Calculated properties

- ordered Mg0.5Hg0.5S(010) surface (space group Cm), 5.7 Å film: HISS calculated band gap 3.58 eV
- ordered PbS0.4Se0.6 (space group C2/m), In atom occupying a Pb lattice site (next to 6 Se), 1 in 15: MVS (remark: doubtful: the moment doesn't fit the electron count, so bands are partly filled on this k-mesh) net spin magnetic moment per cell 0.820 μ_B, max. atomic spin moment m_s 0.265 μ_B
- TiTa2Nb5 (space group I4/mmm): OFR2 DOS within ~0.4 eV of E_F 1.531 states/eV per atom
- Y3Ag2Al (space group P-3m1), (10-10) surface, 17.5 Å film: DFT-HSE06 E_vac − E_F 2.91 eV
- AuGa (space group Pnma), Si substituting for Ga, 6.25% Si: DFT-r2SCAN unit cell dimension a 6.114 Å, lattice constant b 3.668 Å, lattice parameter c 6.323 Å, mean dopant–neighbour distance over the 8 closest atoms 2.713 Å, per-atom volume change ΔV/V_0 -0.088 %
- RhAg3Zn4 (space group P4/mmm), (110) surface, 10.8 Å film: r²SCAN+D3(BJ)-ATM E_vac − E_F 4.58 eV
- Sr2LaRh(11-20) surface (space group R3m), 10.4 Å film: DFT-r2SCAN surface energy per unit area 0.53 J/m²
- Ir3Si (space group I4/mcm): DFT-PBEsol DOS within ~0.4 eV of E_F 0.584 states/eV per atom
- LaFeGe3 (space group I4mm), (100) surface, 4.3 Å film: AM05 E_vac − E_F 3.80 eV
- SrClBr (space group P4/nmm), neutral native Br interstitial, 24-atom cell: DFT-r2SCAN net spin magnetic moment per cell 1 μ_B, max. atomic spin moment m_s 0.388 μ_B
- Sn4SiCGe4 (space group P1): DFT-HSE06 calculated band gap 0.41 eV
- SrCu2O2 (space group I41/amd), Rh atom occupying a Cu lattice site, 1 in 12: DFT (LDA) (remark: doubtful: it includes the strain energy of another functional's geometry) substitutional energy 1.84 eV
- Pb3PdO4 (space group I4/mmm): DFT-r2SCAN volume 16.1 Å3/atom
- Hf3TiIn(001) surface (space group Cmcm), 6.5 Å film: DFT-r2SCAN average nearest-neighbor distance 2.939 Å, separation of the film's two opposite outermost atomic planes 4.626 Å, shortest interatomic distance d_min 2.790 Å
- TiMn2Co6As6 (space group R-3): DFT-r2SCAN formation energy -0.24 eV atom⁻¹
- Ta2VFe(110) surface (space group P4/mmm), 6.5 Å film: DFT-HSE06 DOS within ~0.2 eV of E_F 0.585 states/eV per atom, spin polarization ratio near the Fermi energy -7.62 %, max. atomic spin moment m_s 2.613 μ_B
- TaPd (space group P4/nmm), Pt atom occupying a Pd lattice site, 1 in 16: SevenNet-l3i5 (machine-learned potential) substitutional energy -0.39 eV
- cobalt distannide (space group I4/mcm), Ta atom occupying a Sn lattice site, 1 in 16: r²SCAN+SOC DOS within ~0.4 eV of E_F 0.506 states/eV per atom
- BaBe2ZnB2O6F2 (space group P-3): SevenNet-0 (machine-learned potential) single-crystal elastic constant C44 27.74 GPa, ν_H 0.269
- MnVSe3 (space group Pm), neutral Se vacancy defect (next to 3 Mn and 1 V), 30-atom cell: r²SCAN+rVV10 (remark: doubtful: the cells may be in different spin or electronic states, so their differences needn't come from the stated change) DOS within ~0.4 eV of E_F 0.428 states/eV per atom, spin polarization ratio near the Fermi energy 18.19 %, net spin magnetic moment per cell 2.057 μ_B
- GaAl7As8 (space group Amm2), neutral As vacancy (site 3 of 5), 64-atom cell: DFT-PBEsol calculated widest DOS gap near the Fermi level E_F 0.932 eV, calculated occupied-unoccupied gap 0.000 eV
- Mg4Co(001) surface (space group C2/c), 15.6 Å film: rMS-RPBEl (remark: doubtful: it includes the strain energy of another functional's geometry) surface energy per unit area 0.87 J/m²
- Si3Te4 (space group C2/m): HSE03 calculated band gap 0.00 eV
- Ca2MgCu4 (space group I4/mcm), Cd atom occupying a Mg lattice site, 1 in 4: DFT (LDA) (remark: doubtful: it includes the strain energy of another functional's geometry) substitutional energy 0.08 eV
- Nb2RuSi2(100) surface (space group P4/mbm), 12.1 Å film: rev-vdW-DF2 E_vac − E_F 4.50 eV
- nickel molybdate(110) surface (space group Cmcm), 9.4 Å film: HISS max. atomic spin moment m_s 1.770 μ_B
- tellurium disulfide (space group C2), atomically thin sheet, 2 layers: r²SCAN+D4 ionisation energy 5.82 eV
- CaGaBSnO6 (space group R3): HISS K_0 114 GPa
- tetragonal BaTiO3 (space group P4mm): DFT-PBEsol unit cell dimension a 3.959 Å, lattice parameter c 4.037 Å [measured: a = 3.98, c = 4.01 Å (tetragonal perovskite, 298 K)]
- ThCd2(10-11) surface (space group P6/mmm), 8.0 Å film: DFT-HSE06 DOS within ~0.2 eV of E_F 0.640 states/eV per atom
- Na3Ba3SbBi2 (space group P31m): DFT-r2SCAN unit cell dimension a 8.631 Å, lattice parameter c 5.118 Å
- AgBiSTe (space group P4/nmm), (100) surface, 7.0 Å film: DFT-r2SCAN DOS within ~0.2 eV of E_F 0.119 states/eV per atom